Within PBE, GaInSe2 in I222 (on the lattice of InGaTe2) is found to have a mean nearest-neighbour distance of 2.769 Å and a ⟨d_NN⟩ (Se site, 2-fold coordination) of 2.587 Å.
MgTiO3 in P4mm (at 10 GPa) was studied in LDA, where its ΔV/V_0 equals -8.974 %.
Within PBEsol, Zr2SnHfBa4O12 in P4/mmm is found to have a theoretical density of 7.006 g/cm^3, a mean nearest-neighbour distance of 2.249 Å, a length of lattice vector a of 5.894 Å, a c of 8.329 Å and a ⟨d_NN⟩ (Zr site, 6-fold coordination) of 2.088 Å.
Within PBE+U, ZnCa3F8 in Cmmm (-2.4% biaxial strain in the (100) plane) (remark: doubtful: it includes the strain energy of another functional's geometry) is found to have an energy relative to the unstrained structure of 17.71 meV atom⁻¹.
SnTiMg2O6 in R3 was studied in PBEsol, where its length of lattice vector a equals 5.171 Å, its c equals 13.96 Å, its theoretical density equals 4.794 g/cm^3, its mean nearest-neighbour distance equals 1.974 Å, its minimum distance from Sn to its nearest neighbors equals 2.017 Å and its longest Sn–X distance (X = first-shell neighbor) equals 2.158 Å.
PbGeSSe in P4/mmm was studied in SevenNet-l3i5 (machine-learned potential), where its formation enthalpy equals -0.29 eV per atom.
Within LDA (VWN), Al4RhRu3 in P4/mmm (P4/mmm order with 33% unlike pairs) (remark: doubtful: it includes the strain energy of another functional's geometry) is found to have an energy relative to the Im-3m ordering of -3.853 meV atom⁻¹.
Al4Co15 in P4/mmm was studied in PBEsol, where its mean atomic volume equals 11.2 Å^3/atom.